- amorphous In-Ga-Zn-O (In:Ga:Zn = 3:1:1), O atom (bonded to 3 In and 1 Zn; 3.91 Å from the defect) at interstitial H (charge -1; as H on metal; nearest metals In at 1.9 Å, In at 1.9 Å, Ga at 2.7 Å, Zn at 3.0 Å and Zn at 3.0 Å): LAK on r2SCAN geometries (remark: such values missed their lab check; a learned potential made the glass; usually not the lowest form at this charge; includes a lasting rearrangement of the glass) ¹⁷O NMR quadrupolar coupling parameter C_Q 2.36 MHz
- non-crystalline HfO₂ with 6.7 surface OH groups per square nanometer, reaction Si(nPr)(OMe)3 → Si(nPr)(OMe)2* + OMe* (with further changes of bonds; Si(nPr)(OMe)3 = trimethoxy(propyl)silane), 1.19 nm² cell: r2SCAN+rVV10 (remark: one patch of a glass that a learned potential made) Bader net atomic charge of the reacting Hf at the saddle point 2.75 e, Bader net atomic charge of the reacting Si at the saddle point 3.19 e
- fifth intermediate in the aqueous cleavage of the Si-N bond of SiH(NH2)2-NHSiH3 (a cluster model of hydrogen-rich nitride or polysilazane) by acid hydrolysis with H3O⁺, 3 further explicit waters, etchant at 1 mol/L, associative path; at this point: adduct: ωB97M-V/SMD//B3LYP-D4 Wiberg bond index (WBI) for the Si-N bond to the departing group 0.42, intrinsic atomic orbital partial charge on the central silicon atom 1.53 e, IAO charge on the leaving N -0.94 e
- polar orthorhombic (Pca21) ZrO₂ with Gd on 6.25% of the cation sites and compensating vacancies on 1.56% of the O sites, clamped to the polar phase's (001) plane at +1% biaxial strain, in its own lowest orientation, one quasi-random Zr30Gd2O63 cell: HSE06 on r2SCAN+rVV10 geometries (remark: not checked against measurements) energy relative to the polar orthorhombic Pca2_1 film -5.8 meV per formula unit
- SiO₂ (P3₁21, no. 152), α-quartz structure, in uniaxial strain normal to (10-10), lateral lattice held: RPBE tensile Cauchy stress σ at a strain of 4.5% 6.42 GPa, tensile Cauchy stress σ at a strain of 6% 9.41 GPa, tensile Cauchy stress σ at a strain of 9% 15.1 GPa, tensile Cauchy stress σ at a strain of 12% 20.6 GPa, tensile Cauchy stress σ at a strain of 15% 25.7 GPa, tensile Cauchy stress σ at a strain of 18% 30.4 GPa
- Si-terminated (0001) surface of 4H-SiC with one hydrogen atom adsorbed on each terminal Si, reacted atomic O (turned into OH (with H from the slab, on Si)), coverage 1.02 per nm²: r2SCAN on r2SCAN+rVV10 geometries (remark: other products may be lower) E_vac(with adsorbate) − E_vac(without adsorbate) -0.11 eV
- addition channel of the gas-phase RuO₄ + Si₂H₆ reaction leading to RuO₂(SiH₃O)₂: CCSD(T)//ωB97X-D3(BJ) (remark: not checked against measurements) enthalpy change of the reaction at 298 K -357.9 kJ/mol
- reaction of adsorbed cyclo[C(CHCH)CHCHCHCH] with adsorbed O to adsorbed cyclo[C(CHCH)CCHCHCH] and OH on Rh(211): rev-vdW-DF2 (remark: not checked against measurements) surface reaction energy ΔE, each adsorbate in its own cell -0.22 eV
- surface decomposition of AlHI* to AlI* + H* on the Al termination of θ-CuAl₂(001): harmonic transition-state theory on rev-vdW-DF2 (remark: this method missed its lab check on barriers) decadic logarithm of the forward rate coefficient in s⁻¹ at 200 °C 7.4, decadic logarithm of the forward rate coefficient in s⁻¹ at 300 °C 8.4, decadic logarithm of the forward rate coefficient in s⁻¹ at 400 °C 9.1, log10 of the site-normalized backward rate constant in s⁻¹ at unit coverages, 300 °C 9.6
- wurtzite ZnO with Be on 50% of the cation sites, stress-free, one quasi-random Zn24Be24O48 cell, single domain: r2SCAN+rVV10 frozen-ion elastic constant C33 397 GPa
- bare Co(0001) surface, MoO2Cl2 adsorbed on a full inhibitor layer of acetylacetone (enol) (bound by Hacac → C5H7O2* + ½ H2; 2.7 per nm²), less one molecule per cell,, 1.47 nm² cell: transition-state theory on optB88-vdW//r2SCAN+rVV10 (remark: not checked against measurements; with estimated vibrations) Arrhenius activation energy of molecular desorption at 400 °C 2.01 eV, log10 of the molecular desorption rate constant in s⁻¹ at 250 °C -2.1, log10 of the molecular desorption rate constant in s⁻¹ at 400 °C 2.2, log10 of the molecular desorption rate constant in s⁻¹ at 550 °C 4.9
- TiF(NH₂) → TiF + NH₂ (gas phase): CCSD(T)//ωB97X-D3(BJ) (remark: not checked against measurements) dissociation energy at 0 K 4.19 eV
- polar orthorhombic (Pca21) Hf₀.₂₅Zr₀.₇₅O₂ with Gd on 12.5% of the cation sites and compensating vacancies on 3.12% of the O sites, stress-free, one quasi-random Zr21Hf7Gd4O62 cell: r2SCAN+rVV10 (remark: the polar phase is strongly distorted; a more distorted form of the stress-free polar phase is lower) volume per cation site 34.48 Å³, avg. polar displacement of anions vs. ideal fluorite lattice sites 0.181 angstrom
- OH/H-terminated Si(100)-(2×1) (one of each per dimer, all OH on the same side of the dimer row), band of the bend of SiH bonded to three Si (2 modes per cell) at the reacting site before the step O-H* + HfCl4 → O-HfCl3* + HCl, 1.2 nm² cell: PBEsol intensity-weighted mean harmonic frequency 578 cm^-1
- InGaZnO₄ in the amorphous state, In atom (neighbours O at 2.07, 2.11, 2.25, 2.26, 2.27 and 2.29 Å; nearest metal Zn at 3.09 Å; 3.21 Å from the defect) at interstitial H (charge +1; as a hydroxyl; nearest metals Zn at 2.5 Å, In at 2.6 Å, Ga at 3.0 Å, In at 3.0 Å and In at 3.2 Å): LAK on r2SCAN geometries (remark: such values missed their lab check, which had only other elements; a learned potential made the glass; includes a lasting rearrangement of the glass) C_Q (e²qQ/h) of ¹¹⁵In -234 MHz, EFG asymmetry parameter η 0.66
- beta-Si₃N₄, rhodium incorporated on the silicon sublattice, net spin 3 μB at charge -2 and 2 μB at charge -3, in a metastable form at charge -3: r2SCAN + one-dimensional multiphonon theory with HSE06 coupling (remark: a lower electronic state was found; one charge is never the lowest (negative U); one vibration describes it poorly; the repulsion is overstated; such values missed their lab check badly, and real capture can be far faster) direct nonradiative multiphonon electron capture cross section at T = 300 K, initial charge state -2 1.4e-20 cm²
- [CeF₆]²⁻ dianion in the aqueous phase, octahedral, singlet: B3LYP-D4/C-PCM with no outer waters ZPE correction 19.4 kJ/mol, harmonic frequency ω of the symmetric stretching vibration of the bonds around Ce 475 cm^-1, CN(Ce) 6
- amorphous In-Ga-Zn oxide (In:Ga:Zn = 1:1:4), Zn atom (neighbours O at 1.90, 1.93 and 2.01 Å; nearest metal Zn at 2.75 Å; 1.76 Å from the defect) at an O vacancy (charge +1; the missing O was bonded to 1 In and 2 Zn; nearest metals Zn at 1.8 Å, In at 1.9 Å, Zn at 1.9 Å, Zn at 2.9 Å and In at 3.0 Å): HSE06 on r2SCAN geometries (remark: a learned potential made the glass; this form is never the stable one in HSE06) s-channel spin population in the atom's projector augmented-wave sphere 0.022 electrons, p spin population ρp inside the atom's PAW sphere 0.040 electrons, net spin of d character in the atom's projector augmented-wave sphere 0.010 electrons
- reaction [Ge(C₆H₄O₂)(OH)₃]⁻ + H₂O ⇌ [Ge(C₆H₄O₂)(OH)₄]²⁻ + H⁺ in aqueous solution, ligand, in any protonation state: catecholate: ωB97M-V/SMD//B3LYP-D4 with no outer waters and a literature proton hydration energy (remark: this method missed its lab check; the method's mean absolute error on like measurements is 4.1 log units) −log₁₀ Ka (T = 25 °C) 14.4, standard reaction free energy ΔG° at 25 °C 82.1 kJ/mol
- wurtzite Zn₀.₆₇Mg₀.₃₃O doped with La (12.5% of cation sites), charge-compensated by cation vacancies (6.25% of cation sites), stress-free, one quasi-random Zn23Mg16La6O48 cell, single domain: PBEsol (remark: not checked against measurements) e33 1.35 C m⁻², e31 -0.28 C m⁻², e15 -0.34 C m⁻², effective thin-film piezoelectric coefficient e31,f -0.95 C m⁻²
- reaction CHNC(CH₃)NC* + O* → CNC(CH₃)NC* + OH* on the Ru(101̄5) surface: rev-vdW-DF2 (remark: this method missed its lab check) Ea relative to separately adsorbed reactants 1.59 eV
- AlN(10-10), with one F on each top Al and one H on each top N, after adsorbing 1.1 HF per nm², removal of one surface atom as NH3(g), 0.93 nm² cell: r2SCAN+rVV10 (remark: not checked against measurements; an upper bound) ΔE_removal at the most favorable site found, with any ligands drawn from the surface 2.46 eV
- Si dangling bond (backed by two Si and one O) with added F near the interface of HfO2/nitrided SiO2 on Si(001), 0.4 Å into the Si from interface 1, the upper (001) face of Si against SiO2: HSE06 (remark: one site in one model; the site was built around H, so may be tight; a lower structure may be missing; not checked against measurements) ΔE_rxn for passivation (ref. molecular F₂, EF at Si midgap, neg. = exothermic) -5.33 eV, energy of the passivation reaction consuming HF and liberating 1/2 H₂, for a Fermi level in the middle of the Si gap (negative values exothermic) -2.43 eV
- pristine Cu(111), C atom (bonded to 2 H and 2 C) of intact adsorbed Si(nPr)(OMe)3, coverage 0.67 per nm²: r2SCAN on r2SCAN+rVV10 geometries atoms-in-molecules (AIM) charge on C in the ground state 0.04 e, atoms-in-molecules (AIM) charge on C with the core vacancy present and its charge counted -1.07 e, increase in the adsorbate's Bader electron population with the core hole (an overestimate of the charge transfer) 0.28
- gas-phase dissociative electron attachment e⁻ + SnMe3F → SnMe3⁻ + F: ωB97M-V//ωB97X-D3(BJ) (remark: not checked against measurements) thermodynamic threshold energy at 0 K 3.78 eV
- EtOH adsorbed on bare rutile TiO2(110), coverage 0.87 per nm², intact: rev-vdW-DF2//r2SCAN+rVV10 (remark: depends on the slab's thickness) adsorption energy E_ads (negative = exothermic) -1.28 eV
- [TaO(C₂H₄NO₂)₂(OH)(H₂O)] dissolved in water, distorted pentagonal bipyramidal, singlet, ligand bound by 2 amine N and 2 carboxyl O; ligand, in any protonation state: glycinate: ωB97M-V/SMD//B3LYP-D4 with no outer waters IAO partial charge of Ta 1.84 e, mean intrinsic atomic orbital charge per glycinate ligand -0.37 e, oxo oxygen partial charge from intrinsic atomic orbital analysis -0.76 e, IAO charge on the hydroxide ligand -0.48 e, sum of IAO atomic charges over the coordinated water molecule 0.15 e, intrinsic atomic orbital (IAO) charge of the most positive hydrogen 0.440 e
- SiCl2CH3 adsorbed on Si-terminated C54-TiSi2(111): r2SCAN+rVV10//rev-vdW-DF2 (remark: the same calculation in rev-vdW-DF2 missed its lab check) energy of formation from CH₄(g), SiH₄(g), HCl(g) and H₂(g) -2.17 eV
- CH3NH adsorbed on Si-terminated Mo3Si(110): rev-vdW-DF2 shortest interfacial N–Si bond, adsorbate N to surface Si 1.83 angstrom, shortest interfacial N–Mo bond, adsorbate N to surface Mo 2.31 angstrom, adsorbate C–H bond length 1.10 angstrom, adsorbate C–N bond length 1.48 angstrom, adsorbate N–H bond length 1.03 angstrom
- amorphous In-Ga-Zn oxide (In:Ga:Zn = 1:2:1), Ga atom (bonded to 4 O; 3.01 Å from the defect) at interstitial H (charge -1; as H on metal; nearest metals Ga at 1.5 Å, Ga at 2.7 Å, In at 2.8 Å, Ga at 3.0 Å and Ga at 3.0 Å): HSE06 on r2SCAN geometries (remark: such values missed their lab check; a learned potential made the glass; usually not the lowest form at this charge; includes a lasting rearrangement of the glass) gallium-71 quadrupolar coupling C_Q -11.4 MHz
- pair of neutral Li and K atoms in vacuum, lowest electronic state found, relative to the separate atoms: scalar-relativistic ωB97M-V (remark: not checked against measurements) interaction energy at a separation of 0.6 Å 117.3 eV, interaction energy at a separation of 0.7 Å 78.81 eV, interaction energy at a separation of 0.8 Å 54.76 eV, interaction energy at a separation of 0.9 Å 38.06 eV, interaction energy at a separation of 1 Å 26.18 eV, interaction energy at a separation of 1.1 Å 17.92 eV
- pair of neutral O and I atoms in vacuum, lowest electronic state found, relative to the separate atoms: scalar-relativistic CCSD(T) (remark: not checked against measurements) interaction energy at a separation of 1.1 Å 41.48 eV, interaction energy at a separation of 1.2 Å 23.00 eV, interaction energy at a separation of 1.3 Å 11.77 eV, interaction energy at a separation of 1.4 Å 5.100 eV, interaction energy at a separation of 1.5 Å 1.256 eV, interaction energy at a separation of 1.6 Å -0.850 eV